α-cristobalite SiO2 (101) with silanol number α_OH = 4.9 nm⁻² (single silanols), surface O atom (bonded to Si, and to Al of the adsorbate; 0.4 Å below the adsorbate-free surface's top heavy atom) beside the adsorbed product of the step O-AlMe(OiPr)* + NH3 → O-Al(NH2)(OiPr)* + CH4 (earlier: AlMe2(OiPr) monomer binds at O-H and loses Me as CH4), surface concentration Γ = 0.61 nm⁻² by r²SCAN on r²SCAN+rVV10 geometries (remark: the product may have lower forms) -> Bader charge of O (ground state) -1.62 e, Bader charge of O (with the core hole, counting its charge) -0.88 e
monoclinic zirconia in P21/c, monoclinic, defect pair of chlorine on the oxygen site and an interstitial hydrogen atom (Cl_O–H_i), charge +2, on the O site with 3 Zr at 2.05 to 2.16 Å, atom: O with 1 H at 0.98 Å, 3 Zr at 2.25 to 2.28 Å, 2 O at 2.57 to 2.72 Å and 1 Cl at 2.64 Å, 1.0 Å from the defect by r2SCAN meta-GGA -> Bader charge of O (ground state) -1.35 e, change in the Bader charge of O (from the perfect crystal) -0.05 e
α-alumina, phosphorus on the aluminum site (PAl), charge 0, atom: O with 3 Al at 1.78 to 1.92 Å, 2.4 Å from the defect by r2SCAN meta-GGA -> Bader charge of O (ground state) -1.61 e, change in the Bader charge of O (from the perfect crystal) 0.06 e
hydroxylated monoclinic HfO2(-111), with 2.3 terminal OH and 2.3 bridging OH per nm², surface O atom (bonded to 3 Hf, and to Mo of the adsorbate; 1.1 Å below the adsorbate-free surface's top heavy atom) beside intact adsorbed MoF6, coverage 0.76 per nm² by r²SCAN on r²SCAN+rVV10 geometries (remark: partly dissociated, with a bond stretched by over 18%) -> Bader charge of O (ground state) -1.18 e, Bader charge of O (with the core hole, counting its charge) -0.77 e
OH-covered 4H-SiC (0001) face (one OH per topmost silicon atom), O atom (bonded to O and Si of the surface) of reacted atomic O (turned into HO2 (with OH from the slab, on Si)), surface concentration Γ = 1.02 nm⁻² by r²SCAN on r²SCAN+rVV10 geometries (remark: an idealized termination; other products may be lower; less sure, as electrons probably drifted into a level that the hole pulls down) -> Bader charge of O (with the core hole, counting its charge) -0.46 e, adsorbate's gain of Bader electrons with the core hole (which overstates the charge transfer) 0.63
zircon-type hafnium silicate, defect pair of a silicon vacancy defect and an interstitial hydrogen atom (v_Si–H_i), in the q = -3 charge state by r2SCAN meta-GGA -> Bader charge of O (one atom 1.3 Å from the defect's centre) -1.33 e, Bader charge of O (one atom 1.8 Å from the defect's centre) -1.20 e, Bader charge of O (one atom 1.9 Å from the defect's centre) -1.20 e, Bader charge of O (one atom 2.0 Å from the defect's centre) -1.18 e, Bader charge of Hf (one atom 2.7 Å from the defect's centre) 2.71 e, Bader charge of Hf (one atom 2.9 Å from the defect's centre) 2.69 e
A-type lanthanum oxide, defect pair of fluorine on the oxygen site and a lanthanum vacancy defect (FO–VLa), charge -2, on the O site with 4 La at 2.37 to 2.45 Å, atom: O with 3 La at 2.28 to 2.32 Å, 2.5 Å from the defect by r2SCAN meta-GGA -> Bader charge of O (ground state) -1.33 e, change in the Bader charge of O (from the perfect crystal) 0.03 e
IGZO (InGaZnO4) in P2/m, monoclinic, rhenium on the gallium site (ReGa), Ga/Zn row ordering, q = +4 by r2SCAN meta-GGA -> Bader charge of O (mean over 3 atoms 1.8 Å from the defect's centre, the lower in value of 2 sorts there) -1.01 e, Bader charge of O (one atom 1.8 Å from the defect's centre, the higher in value of 2 sorts there) -0.96 e, Bader charge of O (one atom 2.1 Å from the defect's centre) -1.24 e, Bader charge of Ga (one atom 3.3 Å from the defect's centre) 1.90 e, Bader charge of Zn (mean over 2 atoms 3.4 Å from the defect's centre) 1.32 e, Bader charge of Ga (mean over 2 atoms 3.5 Å from the defect's centre) 1.92 e
Ru(0001) with one hcp-bound O atom per four top-layer Ru atoms (2×2 periodicity), O atom (bonded to H and C; donating an H bond to O) of intact adsorbed acetic acid, surface concentration Γ = 0.99 nm⁻² by r²SCAN on r²SCAN+rVV10 geometries -> Bader charge of O (ground state) -1.24 e, Bader charge of O (with the core hole, counting its charge) -0.75 e, adsorbate's gain of Bader electrons with the core hole (which overstates the charge transfer) 0.49
hydroxylated β-Ga2O3(010) at a terminal OH coverage of 5.8 nm⁻² and a bridging OH coverage of 5.8 nm⁻², surface O atom (bonded to H and Ga, and to Hf of the adsorbate; 0.3 Å below the adsorbate-free surface's top heavy atom; one of 2 alike) beside the adsorbed product of the step O-H* + Hf(NEtMe)4 → O-Hf(NEtMe)3* + HNEtMe, surface concentration Γ = 0.73 nm⁻² by r²SCAN on r²SCAN+rVV10 geometries (remark: the product may have lower forms) -> Bader charge of O (ground state) -1.29 e, Bader charge of O (with the core hole, counting its charge) -0.99 e, range of the initial-state O 1s shifts over the like atoms (highest less lowest) 0.26 eV
amorphous Al2O3 between TaN(001) electrodes with 4.8 more O per nm², O atom (bonded to 1 Al at 1.75 Å and 1 Ta at 1.86 Å with an angle of 132°; 3.4 Å from the defect's centre; 2.0 Å into the amorphous Al2O3 from the electrode's outer plane) at an O vacancy (2.0 Å into the amorphous Al2O3 from the electrode's outer plane) in a stack by r2SCAN meta-GGA (remark: one small model of the interface; the stack has a lower, rebuilt form; a lower structure may be missing) -> Bader charge of O (ground state) -1.36 e, gain of electrons on the atom with a core hole (in the bands within about 1 eV of the Fermi level) 0.00
bare (001) surface of C54-TiSi2, O atom (bonded to H and C, and to Ti of the surface) of intact adsorbed iPrOH, surface concentration Γ = 0.64 nm⁻² by r²SCAN on r²SCAN+rVV10 geometries (remark: the thin slab distorts; the surface is metastable, as it has a lower form) -> Bader charge of O (ground state) -1.30 e, Bader charge of O (with the core hole, counting its charge) -0.89 e, adsorbate's gain of Bader electrons with the core hole (which overstates the charge transfer) 0.46
Ir(111), with a quarter layer of O in fcc hollows (2×2), O atom (bonded to C and Al, and to Ir of the surface) of intact adsorbed AlMe2(OiPr), coverage 0.98 per nm² by r²SCAN on r²SCAN+rVV10 geometries (remark: at best metastable, as a reacted form is lower) -> Bader charge of O (ground state) -1.22 e, Bader charge of O (with the core hole, counting its charge) -0.77 e, adsorbate's gain of Bader electrons with the core hole (which overstates the charge transfer) 0.41
uncovered (111) face of copper, O atom (in C5O5W; bonded to C; one of 5 alike) of reacted W(CO)6 (split into C5O5W (on Cu) and CO (on Cu)), surface concentration Γ = 1.14 nm⁻² by r²SCAN on r²SCAN+rVV10 geometries (remark: other products may be lower; a charge-transfer final state, so the main line may lie higher) -> Bader charge of O (with the core hole, counting its charge) -0.71 e, adsorbate's gain of Bader electrons with the core hole (which overstates the charge transfer) 0.80
hydroxylated MgO(111) surface with 13.1 bridging OH groups per nm², surface O atom (bonded to H and 3 Mg, and to Al of the adsorbate; 0.2 Å above the adsorbate-free surface's top heavy atom; one of 3 alike) beside intact adsorbed AlCl3, surface concentration Γ = 1.09 nm⁻² by r²SCAN on r²SCAN+rVV10 geometries -> Bader charge of O (ground state) -1.53 e, Bader charge of O (with the core hole, counting its charge) -0.94 e
wurtzite ZnO in P63mc, S on O's site next to S on O's site, charge +2, atom: O with 4 Zn at 1.86 to 2.03 Å, 3.3 Å from the defect by r2SCAN meta-GGA -> Bader charge of O (ground state) -1.25 e, change in the Bader charge of O (from the perfect crystal) 0.02 e